We ran GGA-PBEsol on Co4Ge4Nb3 (Immm, No. 71) and found that its N(E) within ~0.4 eV of EF is 0.695 states/eV per atom, its G_VRH is 97.63 GPa, its VRH-averaged elastic modulus E is 253.9 GPa, its ν_VRH is 0.300, its vL (polycrystal) is 6.187 km/s and its transverse wave speed cT in a polycrystalline solid is 3.304 km/s.
We ran HISS on Ga2Ru8TaZr5 (P2/m, No. 10) (+1.6% (100) biaxial strain) and found that its N(E) within ~0.4 eV of EF is 0.240 states/eV per atom.
When PbO2 (Pnma) (+1% uniaxial strain along [010]) is calculated with r²SCAN (remark: doubtful: the average over energy may be far from the value at the Fermi level itself, and can even change the other way), the N(E) within ~0.4 eV of EF is 0.544 states/eV per atom.
When Cd3Zn8 (C2/m, No. 12) is calculated with mBEEF, the N(E) within ~0.4 eV of EF is 0.273 states/eV per atom.
When Se10Sn3Ta2 (P-3m1, No. 164) is calculated with r2SCAN+rVV10, the N(E) within ~0.4 eV of EF is 0.275 states/eV per atom.
We ran GGA-PBEsol on Fe7Pd3 (C2/m, No. 12) (spin-polarized, FM) and found that its N(E) within ~0.4 eV of EF is 1.023 states/eV per atom, its spin polarization near EF is -48.31 % and its maximum site-projected spin moment is 2.749 μB.
We ran DFT-LDA on I5P (P4/nmm, No. 129) (remark: doubtful) and found that its N(E) within ~0.4 eV of EF is 0.762 states/eV per atom.
We ran DFT-LDA on Mo3Pt5 (Pbam, No. 55) and found that its N(E) within ~0.4 eV of EF is 1.019 states/eV per atom.